Simulation summary

formula; space group; case; theory; volume [Å3/atom]
WMo₃; P2/m; (001)-plane biaxial strain: +1.5%; GGA-PBEsol; 15.7
Sn₅S₂Se₃; C2/m; -; r²SCAN; 26.1
La2LuAlO6; R-3; -; LDA; 12.3
K₂Mn₄O₇; P-31m; -; PBE+U; 13.1
CaCuOSe; Pmmm; -; PBE+D4; 18.4
LiNiGa₂; Fm-3m; -; SevenNet-0 (machine-learned potential); 13.0
TaRuO4; Pmmm; -; r²SCAN; 11.2
ThPt₂Ge₂; P4/nmm; -; r²SCAN+D3(BJ); 18.8